Calculated properties

With PBEsol, we obtain for a nanosheet of GeSc2Te4 (+2.4% uniaxial strain along a shortest lattice vector, other dimensions held) an electron affinity of 4.56 eV.
With PW91, we obtain for a nanosheet of ordered Hf0.5Zr0.5O2 (+1% uniaxial strain in its plane, at right angles to a shortest lattice vector) an electron affinity of 3.67 eV.
Calculations on a nanosheet of CuTe2I with LAK yield an electron affinity of 4.01 eV.
With HSE06, we obtain for a nanosheet of Hf2TiS5Se (on the lattice of Hf2ZrS5Se) an electron affinity of 5.20 eV.
With LDA, we obtain for a nanosheet of AlTe an electron affinity of 3.54 eV.
Calculations on a nanosheet of Bi2GaSbTe6 with PBE yield an electron affinity of 4.75 eV.
With rSCAN, we obtain for a nanosheet of PbHgBr4 an electron affinity of 4.65 eV.
With SCAN, we obtain for a nanosheet of GaSe an electron affinity of 3.64 eV.